DFT results

Q: What does r2SCAN+D3(BJ) give for Ca2HgBr6 [C2/m, no. 12]?
A: The lattice constant a is 14.47 Å, the lattice constant b is 4.167 Å and the lattice constant c is 9.586 Å.

Task: estimate the GGA-PBEsol result for CuAl4(110) [I4/mmm, no. 139] (8.0 Å thick film).
Answer: work function 4.4 eV

Task: estimate the r2SCAN+SOC result for Ga-site Sn (Sn_{Ga}) in WRu2Ga [P4/mmm, no. 123] (site fraction 1/8).
Answer: density of states within about 0.4 eV of the Fermi level 0.609 states/eV per atom

Q: What does r²SCAN give for TiAu8 [I4/mmm]?
A: The volume is 17 Å³/atom.

Q: What does r²SCAN give for a film with its surfaces parallel to the (100) planes of Pt8Al (thickness ≈ 8 Å, indexed as {110} in the underlying cubic cell, Ni substituted for the outermost Pt)?
A: The density of states within about 0.2 eV of the Fermi level is 0.680 states/eV per atom, the spin polarisation near the Fermi level is -23.98 % and the largest spin moment on one atom is 1.118 μB.

Task: estimate the GGA-PBEsol result for ordered Cd0.6Hg0.4S0.4Te0.6(010) [Cm, no. 8] (8.8 Å thick film).
Answer: ionization potential 5.4 eV

Q: What does r²SCAN give for a neutral O vacancy (V_{O}) (6-fold site) in Ba3GaO5 [I4/mcm, no. 140] (36-atom supercell, referenced to the pure elements)?
A: The formation energy is 0.3 eV.

Q: What does MVS give for B2CS(110) [I-42d, no. 122] (10.2 Å thick film)?
A: The ionization potential is 5.5 eV.

Task: estimate the DFT-LDA result for Al-site Hg (Hg_{Al}) (site 2 of 6) in GaAl6NP6 [Cm, no. 8] (site fraction 1/18) (remark: doubtful: it includes the strain energy of another functional's geometry).
Answer: substitution energy 2.1 eV

Task: estimate the HSE result for CoNiAs(010) [Pnma, no. 62] (7.0 Å thick film) (remark: doubtful: it includes the strain energy of another functional's geometry).
Answer: surface energy 1.8 J/m2

Q: What does optB88-vdW give for a neutral Lu-on-Y antisite (site 1 of 2) in LaY2Lu3O9 [Cm] (30-atom cell, from the pure elements) (remark: doubtful: it includes the strain energy of another functional's geometry)?
A: The formation energy is 0.2 eV.

Q: What does HSE give for a neutral In vacancy (8-fold site) in Mg7In2Ga [P3m1] (40-atom cell)?
A: The density of states within about 0.4 eV of the Fermi level is 0.263 states/eV per atom.

Q: What does PET-OMat-S (machine-learned potential) give for Sc4Ni4GaSi3 [P2/m, no. 10]?
A: The volume is 15 Å³/atom.

Task: estimate the optB88-vdW result for BaCuCrTe3 [P21/m].
Answer: magnetic moment 0.5 μB/atom

Task: estimate the optB86b-vdW result for As-site Pb (Pb_{As}) (site 2 of 2) in a sheet of As2S2Se (site fraction 1/8).
Answer: calculated widest gap near the Fermi level 2.002 eV and calculated gap between filled and empty levels 0.000 eV

Q: What does r2SCAN+rVV10 give for a neutral S vacancy (site 2 of 3) in Pb4S3Se [P2/m] (32-atom cell, from the pure elements)?
A: The formation energy is 2.7 eV.

Q: What does GGA-PBEsol give for ordered AlP0.6As0.4(010) [Cm, no. 8] (3.9 Å thick film)?
A: The electron affinity is 3.8 eV.

Task: estimate the r2SCAN+D3(BJ)-ATM result for Sr6Zn5Al(100) [Cmmm, no. 65] (8.1 Å thick film).
Answer: surface energy 0.7 J/m2

Task: estimate the r²SCAN result for Sn3Ge4Si5 [Cm].
Answer: lattice constant a 21.30 Å, lattice constant b 4.070 Å and lattice constant c 6.742 Å

Task: estimate the GGA-PBEsol result for Co3Cu [R-3m, no. 166].
Answer: magnetic moment 1.2 μB/atom

Task: estimate the optB86b-vdW result for TiPdNiAu [I-4m2, no. 119].
Answer: calculated band gap 0.0 eV

Q: What does MS-PBEl give for a neutral Co-on-Mg antisite in MgCo2BiO6 [R3] (40-atom cell)?
A: The density of states within about 0.4 eV of the Fermi level is 0.262 states/eV per atom, the spin polarisation near the Fermi level is 11.65 %, the net spin moment of the cell is 6.504 μB and the largest spin moment on one atom is 2.656 μB.

Task: estimate the SevenNet-l3i5 (machine-learned potential) result for RbK2SnSb3 [Cm, no. 8].
Answer: bulk modulus 12 GPa

Q: What does DFT-LDA give for Cu-site Au (Au_{Cu}) (6-fold site) in SrPtCu4 [P-6m2, no. 187] (site fraction 1/24)?
A: The density of states within about 0.4 eV of the Fermi level is 0.284 states/eV per atom.